| Crystal | Case | Method | Remark | Result |
|---|---|---|---|---|
| gaseous Cr(CO)4(NCMe)⁺ | quartet, cation of: (acetonitrile)tetracarbonylchromium | r2SCAN-D4//ωB97X-D3(BJ) | a ground state's spin is unsure | electronic energy of the doublet relative to the quartet -0.05 eV |
| gas-phase ligand exchange Al(CH3CH(CH3)O)(CH3)2 + In(CH3)3 → Al(CH3)3 + In(CH3CH(CH3)O)(CH3)2 | - | PBE0-D3(BJ)//ωB97X-D3(BJ) | not checked against measurements | ΔH_rxn at 298 K 72.6 kJ mol⁻¹ |